Computed values

We ran r²SCAN+rVV10 on the Si_S defect in 1T-TiS2 (P-3m1) (1 out of 18) and found that its length of lattice vector a is 3.395 angstrom, its lattice parameter c is 5.648 angstrom, its mean distance between the dopant and its 3 nearest neighbours is 2.349 angstrom and its relative change in volume per atom is -2.480 %.

When the (10-11) surface plane of rhombohedral Rh2AgSn4 (R-3m) (10.9 Å thick film) is calculated with PBEsol+DMFT, the maximum dynamically screened moment of a d shell in the paramagnetic state is 0.063 μB, the largest equal-time local magnetic moment of any d shell is 1.126 μB and the effective mass enhancement is 1.040.